Simulation summary

r2SCAN meta-GGA gives Ti<sub>3</sub>Au<sub>4</sub>Al in #139 a Ti 3d contribution to N(E<sub>F</sub>) in states per eV per Ti atom of 0.81, an Au 5d contribution to N(E<sub>F</sub>) in states per eV per Au atom of 0.085 and an Al 3p contribution to N(E<sub>F</sub>) in states per eV per Al atom of 0.20.
r²SCAN shifted to the HSE06 gap gives Ag<sub>2</sub>HgRuF<sub>8</sub> in #10 a calculated absorption threshold measured from the band-gap energy of 0.06 eV, a photon energy hν at the 10 per micron onset of direct absorption of 3.03 eV, a direct optical absorption coefficient α at λ = 589 nm of 0.00 per μm and an ideal solar cell efficiency η (thickness L = 0.5 μm, direct absorption) of 7.6 %.
r²SCAN shifted to the HSE06 gap predicts that Dy<sub>2</sub>Te<sub>4</sub>SO<sub>14</sub> in #2 (remark: 4f levels left out) has a photon energy hν at the 1 per micron onset of direct absorption of 5.00 eV, a calculated absorption threshold measured from the band-gap energy of 0.09 eV, a photon energy hν at the 10 per micron onset of direct absorption of 5.25 eV, a direct optical absorption coefficient α at λ = 589 nm of 0.00 per μm and an ideal solar cell efficiency η (thickness L = 0.5 μm, direct absorption) of 0.0 %.
r2SCAN meta-GGA predicts that Sr<sub>2</sub>Zn<sub>4</sub>InSi<sub>3</sub> in #115 has a bare intraband plasma frequency ħω_p of 4.39 eV, a minimum principal-axis bare plasma energy ħω_p,min of 1.32 eV, a lowest-energy plasmon of 13.03 eV, an absorptance averaged over the solar spectrum in the opaque limit of 46 %, a VLT (10 nm film) of 22 % and a hyperbolic bandwidth of 0.69 eV.
r2SCAN meta-GGA gives NbRu<sub>3</sub>P<sub>2</sub> in #26 a ρλ along the worst axis of 51.2 ×10⁻¹⁶ Ω m².
r2SCAN meta-GGA gives BaSr3Zn in C2/m a total magnetic moment per atom of 0.2 Bohr magnetons per atom.
r2SCAN meta-GGA predicts that Sc<sub>2</sub>FeRh<sub>5</sub> in #55 has a total magnetic moment per atom of 0.0 Bohr magnetons per atom.
r²SCAN+U gives Tl<sub>3</sub>Mn<sub>2</sub>SnF<sub>9</sub> in #164 a calculated energy band gap of 2.4 eV.